NaSnBr3 in Cmc21
functional: r2SCAN+rVV10
remark: doubtful
hole eff. mass (directional harmonic avg.): 1.258 mₑ

InAl₂P₂As in P3m1
functional: DFT (LDA)
hole eff. mass (directional harmonic avg.): 0.249 mₑ

BaSrZnF6 in Imm2
functional: DFT (r2SCAN)
hole eff. mass (directional harmonic avg.): 4.524 mₑ

TiPd₂O₆ in P3̄1m
functional: DFT (r2SCAN)
remark: doubtful
hole eff. mass (directional harmonic avg.): 1.915 mₑ

K₃Nb₂BiO₉ in P3̄m1
functional: vdW-DF3-opt1
remark: doubtful
hole eff. mass (directional harmonic avg.): 1.414 mₑ

Co₂Ir₂Sb₄TeSe₃ in P1
functional: MS2
remark: doubtful
hole eff. mass (directional harmonic avg.): 0.289 mₑ

Cs₂SbOCl₅ in I4mm
functional: DFT (LDA)
remark: doubtful
hole eff. mass (directional harmonic avg.): 7.234 mₑ

Cs₂LiAgThO₄ in Cm
functional: mTASK
remark: doubtful
hole eff. mass (directional harmonic avg.): 2.732 mₑ